Computed values

optB88-vdW//rev-vdW-DF2 run on Al(CH3)3 adsorbed on Rh(211) precovered with hexafluoroacetylacetonate at 1.7 per nm², 1.78 nm² cell, hfac: hexafluoroacetylacetonate (remark: the same calculation in rev-vdW-DF2 missed its lab check on clean surfaces; the layer rearranges into a higher form than its reference, and a lower one may exist; an adsorbed state may be short-lived; it may split as it lands; the layer has a lower arrangement that the search missed; the search may have missed a lower arrangement of the layer) finished: adsorption energy (negative if bound) = -2.12 eV
r²SCAN+rVV10//rev-vdW-DF2 run on Ru(acac)2(CO)2 adsorbed on Ru(0001) precovered with 4.4 C2H5 per nm², 1.59 nm² cell, acac: acetylacetonate (remark: the same calculation in rev-vdW-DF2 missed its lab check on clean surfaces; the layer rearranges into a higher form than its reference, and a lower one may exist; the search may have missed a lower arrangement of the layer) finished: adsorption energy (negative if bound) = -2.08 eV, change in adsorption energy from the clean surface (positive if weaker) = 1.62 eV